First-principles data

When rhombohedral Ga$_{2}$CS (#160) is calculated with r²SCAN+D3(BJ), the formation energy is -0.2 eV/atom.
We ran RPBE on ZrSi3O8 (C2) (remark: doubtful: it includes the strain energy of another functional's geometry) and found that its formation energy is -2.8 eV/atom.
We ran GGA-PBE on double perovskite Ba2CoMoO6 and found that its formation energy is -2.2 eV/atom.
When hexagonal ScAuGe (#186) is calculated with GGA-PBEsol (remark: doubtful: it includes the strain energy of another functional's geometry), the formation energy is -0.8 eV/atom.
When CuFe2O4 (Fd-3m) is calculated with GGA-PBEsol, the formation energy is -1.2 eV/atom. When CuFe2O4 (phase not stated) is measured, the formation enthalpy is -230.69 kcal/mol (single crystal, 298 K).
When Ba2RuSnO6 (P4/mmm, #123) is calculated with GGA-PBE, the formation energy is -2.0 eV/atom.
We ran GGA-PBEsol on Li6NbAsO8 (P2) and found that its formation energy is -2.2 eV/atom.
We ran PBE+U on cubic CdFeNi$_{4}$O$_{8}$ (#216) and found that its formation energy is -1.2 eV/atom.
When monoclinic BaSb$_{2}$ (#12) is calculated with PBE+D3 (remark: doubtful: it includes the strain energy of another functional's geometry), the formation energy is -0.7 eV/atom.
When orthorhombic LaCoInGa (#65) is calculated with GGA-PBEsol, the formation energy is -0.4 eV/atom.
We ran GGA-PBEsol on trigonal CsKSnF$_{6}$ (#156) and found that its formation energy is -2.8 eV/atom.
We ran GGA-PBEsol on monoclinic YAlSc$_{8}$Ga$_{2}$N$_{12}$ (#12) and found that its formation energy is -1.6 eV/atom.
We ran PBE+D3(BJ) on monoclinic Ga$_{3}$AlAs$_{4}$ (#9) (remark: doubtful: it includes the strain energy of another functional's geometry) and found that its formation energy is -0.3 eV/atom.
We ran MACE-MPA-0 (machine-learned potential) on hexagonal ThIrZn (#189) and found that its formation energy is -0.7 eV/atom.
We ran GGA-PBE on MnFePtCo (P4mm) (remark: doubtful: it includes the strain energy of another functional's geometry) and found that its formation energy is -0.1 eV/atom.
When orthorhombic TaNb$_{3}$Bi$_{4}$ (#25) is calculated with GGA-PBEsol, the formation energy is 0.4 eV/atom.
We ran r²SCAN on hexagonal WHfSe$_{2}$Te$_{2}$ (#187) (remark: doubtful: it includes the strain energy of another functional's geometry) and found that its formation energy is -0.5 eV/atom.
When monoclinic Hf$_{3}$Ti$_{4}$N$_{7}$ (#12) is calculated with PET-OMAD-S (machine-learned potential), the formation energy is -1.9 eV/atom.
When B2NAs (P-6m2) is calculated with r²SCAN (remark: doubtful: it includes the strain energy of another functional's geometry), the formation energy is 0.7 eV/atom.
When monoclinic RbSbO$_{2}$ (#15) is calculated with SevenNet-0 (machine-learned potential), the formation energy is -1.6 eV/atom.
We ran SevenNet-0 (machine-learned potential) on monoclinic TiNb$_{2}$TaO$_{8}$ (#6) and found that its formation energy is -2.7 eV/atom.
When orthorhombic GaAl$_{3}$Sb$_{4}$ (#38) is calculated with GGA-PBEsol, the formation energy is -0.1 eV/atom.
We ran LAK on rhombohedral Co$_{3}$PtSi$_{4}$ (#146) (remark: doubtful: it includes the strain energy of another functional's geometry) and found that its formation energy is -0.2 eV/atom.
When monoclinic Li$_{2}$Cr$_{3}$NbO$_{8}$ (#9) is calculated with PBE+U, the formation energy is -2.6 eV/atom.